Calculated properties

According to HSE06 + spin-orbit coupling, the GaP<sub>0.0625</sub>As<sub>0.9375</sub>/Al<sub>0.5</sub>In<sub>0.5</sub>P interface on GaAs(001) has a ΔE<sub>c</sub> (second layer relative to the first layer) of 0.109 eV, a ΔE<sub>v</sub> (first layer relative to the second layer) of 0.737 eV, a theoretical band gap E<sub>g</sub> of the first layer of 1.354 eV and a theoretical band gap E<sub>g</sub> of the second layer of 2.199 eV.

According to HSE06 + spin-orbit coupling, Al0.125Ga0.875As0.8125P0.1875/AlAs0.8125P0.1875 on GaAs(001) has a ΔE<sub>c</sub> (second layer relative to the first layer) of -0.156 eV, a ΔE<sub>v</sub> (first layer relative to the second layer) of 0.519 eV, a theoretical band gap E<sub>g</sub> of the first layer of 1.596 eV and a theoretical band gap E<sub>g</sub> of the second layer of 1.959 eV.

According to HSE06 + spin-orbit coupling, the Ge0.25Si0.75/Ge interface on Ge0.25Si0.75(110) has a ΔE<sub>c</sub> (second layer relative to the first layer) of 0.203 eV, a ΔE<sub>v</sub> (first layer relative to the second layer) of -0.806 eV, a theoretical band gap E<sub>g</sub> of the first layer of 1.035 eV and a theoretical band gap E<sub>g</sub> of the second layer of 0.432 eV.

At the HSE06 + spin-orbit coupling level, the GaSb<sub>0.125</sub>As<sub>0.875</sub>/GaAs interface on Al<sub>0.8125</sub>Ga<sub>0.1875</sub>As(110) shows a ΔE<sub>c</sub> (second layer relative to the first layer) of 0.004 eV, a ΔE<sub>v</sub> (first layer relative to the second layer) of 0.207 eV, a theoretical band gap E<sub>g</sub> of the first layer of 1.060 eV and a theoretical band gap E<sub>g</sub> of the second layer of 1.272 eV.

According to HSE06 + spin-orbit coupling, Si0.3125Ge0.59375Sn0.09375/Ge on Si0.5Ge0.5(001) has a ΔE<sub>c</sub> (second layer relative to the first layer) of 0.167 eV, a ΔE<sub>v</sub> (first layer relative to the second layer) of -0.104 eV, a theoretical band gap E<sub>g</sub> of the first layer of 0.618 eV and a theoretical band gap E<sub>g</sub> of the second layer of 0.681 eV.

According to a dielectric-dependent hybrid + spin-orbit coupling, BiInO3/SrSnO3 on KTaO3(001) (remark: this method failed a lab check: barrier for electrons) has a ΔE<sub>c</sub> (second layer relative to the first layer) of -0.542 eV.

According to HSE06 + spin-orbit coupling, the In<sub>0.1875</sub>Al<sub>0.1875</sub>Ga<sub>0.625</sub>As/AlP<sub>0.6875</sub>As<sub>0.3125</sub> interface on GaAs(001) has a ΔE<sub>c</sub> (second layer relative to the first layer) of -0.208 eV, a ΔE<sub>v</sub> (first layer relative to the second layer) of 0.752 eV, a theoretical band gap E<sub>g</sub> of the first layer of 1.336 eV and a theoretical band gap E<sub>g</sub> of the second layer of 1.880 eV.

According to HSE06 + spin-orbit coupling, the Al<sub>0.9375</sub>In<sub>0.0625</sub>As/In<sub>0.1875</sub>Al<sub>0.4375</sub>Ga<sub>0.375</sub>As interface on GaAs(001) has a ΔE<sub>c</sub> (second layer relative to the first layer) of 0.082 eV, a ΔE<sub>v</sub> (first layer relative to the second layer) of -0.315 eV, a theoretical band gap E<sub>g</sub> of the first layer of 1.923 eV and a theoretical band gap E<sub>g</sub> of the second layer of 1.690 eV.

At the HSE06 + spin-orbit coupling level, the Ga<sub>0.125</sub>In<sub>0.875</sub>P/In<sub>0.625</sub>Al<sub>0.3125</sub>Ga<sub>0.0625</sub>P interface on GaAs(001) shows a ΔE<sub>c</sub> (second layer relative to the first layer) of 0.434 eV, a ΔE<sub>v</sub> (first layer relative to the second layer) of 0.248 eV, a theoretical band gap E<sub>g</sub> of the first layer of 1.493 eV and a theoretical band gap E<sub>g</sub> of the second layer of 2.174 eV.

At the HSE06 + spin-orbit coupling level, the InSb/Ga<sub>0.3125</sub>In<sub>0.6875</sub>Sb interface on InSb(001) (remark: a layer has next to no gap) shows a ΔE<sub>c</sub> (second layer relative to the first layer) of -0.114 eV, a ΔE<sub>v</sub> (first layer relative to the second layer) of -0.092 eV, a theoretical band gap E<sub>g</sub> of the first layer of 0.077 eV and a theoretical band gap E<sub>g</sub> of the second layer of -0.128 eV.

According to HSE06 + spin-orbit coupling, the In<sub>0.1875</sub>Al<sub>0.4375</sub>Ga<sub>0.375</sub>P/Ga<sub>0.875</sub>In<sub>0.125</sub>P interface on GaP(001) has a ΔE<sub>c</sub> (second layer relative to the first layer) of 0.253 eV, a ΔE<sub>v</sub> (first layer relative to the second layer) of -0.226 eV, a theoretical band gap E<sub>g</sub> of the first layer of 2.079 eV and a theoretical band gap E<sub>g</sub> of the second layer of 2.106 eV.

According to HSE06 + spin-orbit coupling, In0.25Ga0.75P0.8125Sb0.1875/GaAs on GaAs(001) has a ΔE<sub>c</sub> (second layer relative to the first layer) of -0.249 eV, a ΔE<sub>v</sub> (first layer relative to the second layer) of -0.054 eV, a theoretical band gap E<sub>g</sub> of the first layer of 1.607 eV and a theoretical band gap E<sub>g</sub> of the second layer of 1.304 eV.

According to HSE06 + spin-orbit coupling, the Ga0.8125In0.1875As/Ga0.625In0.375As interface on Ga0.625In0.375As(001) has a ΔE<sub>c</sub> (second layer relative to the first layer) of -0.102 eV, a ΔE<sub>v</sub> (first layer relative to the second layer) of 0.044 eV, a theoretical band gap E<sub>g</sub> of the first layer of 0.801 eV and a theoretical band gap E<sub>g</sub> of the second layer of 0.743 eV.

At the HSE06 + spin-orbit coupling level, the In<sub>0.375</sub>Ga<sub>0.625</sub>As<sub>0.375</sub>P<sub>0.625</sub>/AlAs interface on GaAs(001) shows a ΔE<sub>c</sub> (second layer relative to the first layer) of 0.089 eV, a ΔE<sub>v</sub> (first layer relative to the second layer) of 0.323 eV, a theoretical band gap E<sub>g</sub> of the first layer of 1.560 eV and a theoretical band gap E<sub>g</sub> of the second layer of 1.971 eV.

At the HSE06 + spin-orbit coupling level, the Al<sub>0.8125</sub>In<sub>0.1875</sub>N/In<sub>0.0625</sub>Al<sub>0.1875</sub>Ga<sub>0.75</sub>N interface on GaN(0001) shows a ΔE<sub>c</sub> (second layer relative to the first layer) of -0.290 eV, a theoretical band gap E<sub>g</sub> of the first layer of 3.668 eV and a theoretical band gap E<sub>g</sub> of the second layer of 3.314 eV.

According to HSE06 + spin-orbit coupling, the GaP/Al<sub>0.1875</sub>Ga<sub>0.8125</sub>P<sub>0.875</sub>Sb<sub>0.125</sub> interface on GaP(001) has a ΔE<sub>c</sub> (second layer relative to the first layer) of -0.192 eV, a ΔE<sub>v</sub> (first layer relative to the second layer) of -0.376 eV, a theoretical band gap E<sub>g</sub> of the first layer of 2.218 eV and a theoretical band gap E<sub>g</sub> of the second layer of 1.650 eV.

According to HSE06 + spin-orbit coupling, the In<sub>0.75</sub>Ga<sub>0.25</sub>As<sub>0.1875</sub>P<sub>0.8125</sub>/In<sub>0.6875</sub>Ga<sub>0.3125</sub>As<sub>0.375</sub>P<sub>0.625</sub> interface on InP(001) has a ΔE<sub>c</sub> (second layer relative to the first layer) of -0.083 eV, a ΔE<sub>v</sub> (first layer relative to the second layer) of -0.073 eV, a theoretical band gap E<sub>g</sub> of the first layer of 1.193 eV and a theoretical band gap E<sub>g</sub> of the second layer of 1.037 eV.

At the HSE06 + spin-orbit coupling level, the Ga<sub>0.625</sub>Al<sub>0.375</sub>As/Ga<sub>0.125</sub>Al<sub>0.875</sub>As interface on GaAs(001) shows a ΔE<sub>c</sub> (second layer relative to the first layer) of -0.142 eV, a ΔE<sub>v</sub> (first layer relative to the second layer) of 0.294 eV, a theoretical band gap E<sub>g</sub> of the first layer of 1.812 eV and a theoretical band gap E<sub>g</sub> of the second layer of 1.965 eV.

According to HSE06 + spin-orbit coupling, the AlAs/In<sub>0.25</sub>Al<sub>0.125</sub>Ga<sub>0.625</sub>P interface on AlAs<sub>0.8125</sub>P<sub>0.1875</sub>(001) has a ΔE<sub>c</sub> (second layer relative to the first layer) of 0.134 eV, a ΔE<sub>v</sub> (first layer relative to the second layer) of -0.055 eV, a theoretical band gap E<sub>g</sub> of the first layer of 1.936 eV and a theoretical band gap E<sub>g</sub> of the second layer of 2.015 eV.

At the HSE06 + spin-orbit coupling level, the Hg<sub>0.5</sub>Zn<sub>0.125</sub>Mg<sub>0.375</sub>S<sub>0.375</sub>Se<sub>0.5</sub>Te<sub>0.125</sub>/Zn<sub>0.125</sub>Cd<sub>0.5625</sub>Mg<sub>0.3125</sub>S<sub>0.5</sub>Se<sub>0.5</sub> interface on InP(001) shows a ΔE<sub>c</sub> (second layer relative to the first layer) of 0.594 eV, a ΔE<sub>v</sub> (first layer relative to the second layer) of 0.662 eV, a theoretical band gap E<sub>g</sub> of the first layer of 1.099 eV and a theoretical band gap E<sub>g</sub> of the second layer of 2.354 eV.

At the HSE06 + spin-orbit coupling level, Al0.3125Ga0.6875Sb/In0.9375Ga0.0625As on In0.9375Ga0.0625As(001) shows a ΔE<sub>c</sub> (second layer relative to the first layer) of -1.216 eV, a ΔE<sub>v</sub> (first layer relative to the second layer) of 0.535 eV, a theoretical band gap E<sub>g</sub> of the first layer of 0.997 eV and a theoretical band gap E<sub>g</sub> of the second layer of 0.317 eV.

According to a dielectric-dependent hybrid + spin-orbit coupling, the Pb<sub>0.5</sub>Ba<sub>0.5</sub>HfO<sub>3</sub>/BaGe<sub>0.75</sub>Sn<sub>0.25</sub>O<sub>3</sub> interface on LaScO<sub>3</sub>(001) (remark: this method failed a lab check: barrier for electrons) has a ΔE<sub>c</sub> (second layer relative to the first layer) of -2.683 eV.

At the HSE06 + spin-orbit coupling level, the Ga<sub>0.8125</sub>In<sub>0.1875</sub>N/GaN interface on GaN(10−10) shows a ΔE<sub>c</sub> (second layer relative to the first layer) of 0.483 eV, a theoretical band gap E<sub>g</sub> of the first layer of 2.484 eV and a theoretical band gap E<sub>g</sub> of the second layer of 3.222 eV.

At the a dielectric-dependent hybrid + spin-orbit coupling level, the β-Ga<sub>1.25</sub>Al<sub>0.75</sub>O<sub>3</sub>/β-Ga<sub>1.75</sub>Al<sub>0.25</sub>O<sub>3</sub> interface on β-AlGaO<sub>3</sub>(010) shows a ΔE<sub>c</sub> (second layer relative to the first layer) of -0.563 eV, a theoretical band gap E<sub>g</sub> of the first layer of 6.045 eV and a theoretical band gap E<sub>g</sub> of the second layer of 5.470 eV.